Computed values

Task: estimate the ωB97M-V//PBE0-D3(BJ) result for the gas-phase reaction V(tBu)Cl3 → VCl3 + tBu (remark: unsure, as CCSD(T) disagrees).
Answer: bond dissociation enthalpy (BDE) at 298 K 150.6 kJ/mol, Gibbs energy change on reaction at 298 K and 1 bar 93 kJ/mol, Gibbs energy change on reaction at 500 K and 1 bar 54 kJ/mol and Gibbs energy change on reaction at 700 K and 1 bar 16 kJ/mol

Task: estimate the CCSD(T)//PBE0-D3(BJ) result for the gas-phase reaction Bi(OMe)3 → Bi(OMe)2 + OMe (remark: not checked against measurements).
Answer: bond dissociation enthalpy (BDE) at 298 K 278.4 kJ/mol

Task: estimate the ωB97M-V//PBE0-D3(BJ) result for the gas-phase reaction Bi(NMe2)3 → Bi(NMe2)2 + NMe2 (remark: not checked against measurements).
Answer: bond dissociation enthalpy (BDE) at 298 K 186.3 kJ/mol, Gibbs energy change on reaction at 298 K and 1 bar 126 kJ/mol, Gibbs energy change on reaction at 500 K and 1 bar 85 kJ/mol and Gibbs energy change on reaction at 700 K and 1 bar 45 kJ/mol

Q: What does ωB97M(2)//PBE0-D3(BJ) give for the gas-phase reaction CoCp(chd) → CoCp + chd (chd: 1,3-cyclohexadiene) (remark: not checked against measurements; far from the other functionals)?
A: The bond dissociation enthalpy (BDE) at 298 K is 423.9 kJ/mol.

Q: What does PBE0-D3(BJ) give for the gas-phase reaction SbI3 → SbI2 + I?
A: The bond dissociation enthalpy (BDE) at 298 K is 202.4 kJ/mol and the molar reaction entropy Δ_rS_m at 298 K and 1 bar is 138 J/(mol K).

Task: estimate the ωB97M-V//PBE0-D3(BJ) result for the gas-phase reaction CH3Br → CH2Br + H.
Answer: bond dissociation enthalpy (BDE) at 298 K 420.6 kJ/mol, Gibbs energy change on reaction at 298 K and 1 bar 382 kJ/mol, Gibbs energy change on reaction at 500 K and 1 bar 355 kJ/mol and Gibbs energy change on reaction at 700 K and 1 bar 326 kJ/mol

Q: What does r2SCAN-D4//PBE0-D3(BJ) give for the gas-phase reaction SiF3(NSi2H6) → SiF3 + NSi2H6 (NSi2H6: disilylamido) (remark: not checked against measurements)?
A: The bond dissociation enthalpy (BDE) at 298 K is 483.6 kJ/mol.

Task: estimate the ωB97M(2)//PBE0-D3(BJ) result for the gas-phase reaction VCl3(NMe2) → VCl3 + NMe2 (remark: not checked against measurements).
Answer: bond dissociation enthalpy (BDE) at 298 K 298.0 kJ/mol

Q: What does ωB97M(2)//PBE0-D3(BJ) give for the gas-phase reaction Co(vtms)(CO)2(NO) → Co(CO)2(NO) + SiMe3(vinyl) (vtms: vinyltrimethylsilane) (remark: this method missed its lab check; the functionals disagree widely; far from the other functionals)?
A: The bond dissociation enthalpy (BDE) at 298 K is 213.0 kJ/mol.

Task: estimate the ωB97M-V//PBE0-D3(BJ) result for the gas-phase reaction Ge(Me-amd)2 → Ge(Me-amd) + Me-amd (Me-amd: N,N'-dimethylacetamidinato) (remark: not checked against measurements).
Answer: bond dissociation enthalpy (BDE) at 298 K 295.8 kJ/mol, Gibbs energy change on reaction at 298 K and 1 bar 237 kJ/mol, Gibbs energy change on reaction at 500 K and 1 bar 193 kJ/mol and Gibbs energy change on reaction at 700 K and 1 bar 149 kJ/mol

Q: What does CCSD(T)//PBE0-D3(BJ) give for the gas-phase reaction BiEt → Bi + Et (remark: not checked against measurements)?
A: The bond dissociation enthalpy (BDE) at 298 K is 149.9 kJ/mol.

Task: estimate the CCSD(T)//PBE0-D3(BJ) result for the gas-phase reaction RhBr3 → RhBr2 + Br (remark: not checked against measurements; a ground state's spin is unsure; the program warned about an electronic state).
Answer: bond dissociation enthalpy (BDE) at 298 K 234.7 kJ/mol

Task: estimate the r2SCAN-D4//PBE0-D3(BJ) result for the gas-phase reaction Hf(NMe2)3(OiPr) → Hf(NMe2)2(OiPr) + NMe2 (remark: not checked against measurements).
Answer: bond dissociation enthalpy (BDE) at 298 K 362.5 kJ/mol

Q: What does ωB97M-V//PBE0-D3(BJ) give for the gas-phase reaction Ga(NMe2)2(OiPr) → Ga(NMe2)(OiPr) + NMe2 (remark: not checked against measurements)?
A: The bond dissociation enthalpy (BDE) at 298 K is 300.5 kJ/mol, the Gibbs energy change on reaction at 298 K and 1 bar is 244 kJ/mol, the Gibbs energy change on reaction at 500 K and 1 bar is 205 kJ/mol and the Gibbs energy change on reaction at 700 K and 1 bar is 167 kJ/mol.

Task: estimate the ωB97M-V//PBE0-D3(BJ) result for the gas-phase reaction WCl4 → WCl3 + Cl.
Answer: bond dissociation enthalpy (BDE) at 298 K 363.6 kJ/mol, Gibbs energy change on reaction at 298 K and 1 bar 323 kJ/mol, Gibbs energy change on reaction at 500 K and 1 bar 294 kJ/mol and Gibbs energy change on reaction at 700 K and 1 bar 265 kJ/mol

Q: What does ωB97M(2)//PBE0-D3(BJ) give for the gas-phase reaction GeMe3(iPr) → GeMe3 + iPr?
A: The bond dissociation enthalpy (BDE) at 298 K is 317.0 kJ/mol.